{"formula": "Mo(C2H4)Cl4 adsorbed on Mo(110)", "xc": "rev-vdW-DF2", "remark": "some starts fell apart, so it may be short-lived", "shortest Mo(adsorbate)–Mo(surface) bond length [Å]": 2.60, "shortest Cl–Mo bond length between adsorbate and surface [Å]": 2.50, "maximum Mo–C bond distance in the adsorbate [Å]": 2.42, "length of the C–C bond in the adsorbed state [Å]": 1.38, "maximum Mo–Cl bond distance in the adsorbate [Å]": 2.69}